Computed values

Formula & System & Theory & Remark & σ$_p$(T = 300 K) for direct multiphonon capture of a hole at a defect of charge -1 [cm²] & σ$_p$(T = 150 K) for direct multiphonon capture of a hole at a defect of charge -1 [cm²] & σ$_p$(T = 450 K) for direct multiphonon capture of a hole at a defect of charge -1 [cm²] & Hole capture coefficient C$_p$ at 300 K by direct multiphonon capture, initial charge state -1 [cm³/s] & Local Arrhenius activation energy of the cross-section for capturing a hole at charge -1, near 300 K [eV] \\
\hline
monoclinic hafnium(IV) oxide & As$_{Hf}$ center, net spin moment: 1 μB for charge 0, 0 μB for charge -1 & HSE06 + one-dimensional multiphonon theory & one charge is never the lowest (negative U); the host also self-traps holes; from an extrapolated curve; other routes probably dominate; near or past the s-wave limit, so it only shows fast capture; such values missed their lab check badly, and real capture can be far faster & 4.3e-16 & 3.7e-16 & 7.1e-16 & 2.8e-09 & 0.02 \\